r2SCAN gives LuGa3SiGe3O14 (C2/m, monoclinic) a density ρ of 6.662 g/cm^3, a mean nearest-neighbour distance of 1.873 angstrom, a cell length a of 11.33 angstrom, a cell length b of 6.645 angstrom, a lattice parameter c of 6.766 angstrom and a β angle of the conventional unit cell of 123.3 deg. PBEsol gives Ca3Cd2 (Immm, orthorhombic) a density ρ of 3.765 g/cm^3, a mean nearest-neighbour distance of 3.089 angstrom, a cell length a of 5.067 angstrom, a cell length b of 6.813 angstrom, a lattice parameter c of 8.817 angstrom and an average distance from the Cd site to its 9 nearest neighbors of 3.275 angstrom. r2SCAN predicts that Zn2ZrN2 (P-3m1) has a density ρ of 6.577 g/cm^3, a mean nearest-neighbour distance of 2.236 angstrom, a cell length a of 3.199 angstrom, a lattice parameter c of 7.124 angstrom and an average distance from the Zn site to its 3 nearest neighbors of 2.278 angstrom. PBEsol gives MgSe2 (C2/m) a density ρ of 4.171 g/cm^3, a mean nearest-neighbour distance of 2.509 angstrom, a cell length a of 6.747 angstrom, a cell length b of 4.419 angstrom, a lattice parameter c of 5.343 angstrom and a β angle of the conventional unit cell of 114.4 deg. HSE06 predicts that LaLu3Se4F4 (Imm2, orthorhombic) has a density ρ of 6.496 g/cm^3, a mean nearest-neighbour distance of 2.457 angstrom, a cell length a of 5.603 angstrom, a cell length b of 8.218 angstrom, a lattice parameter c of 11.72 angstrom and a mean separation ⟨d⟩ between lutetium and its 3 closest neighbors of 2.276 angstrom. r2SCAN gives In2Al5P7 (I-4m2) a density ρ of 3.147 g/cm^3, a mean nearest-neighbour distance of 2.402 angstrom, a cell length a of 3.955 angstrom, a lattice parameter c of 39.21 angstrom and an average distance from the P site to its 4 nearest neighbors of 2.425 angstrom. r2SCAN predicts that BaNiRhP2 (I-4m2, tetragonal) has a density ρ of 6.214 g/cm^3, a mean nearest-neighbour distance of 2.514 angstrom, a cell length a of 3.944 angstrom, a lattice parameter c of 12.40 angstrom and an average distance from the Ni site to its 4 nearest neighbors of 2.295 angstrom. r2SCAN predicts that Al5As3Sb2 (Imm2, orthorhombic) has a density ρ of 3.952 g/cm^3, a mean nearest-neighbour distance of 2.499 angstrom, a cell length a of 4.156 angstrom, a lattice parameter c of 5.855 angstrom and an average distance from the Al site to its 4 nearest neighbors of 2.547 angstrom.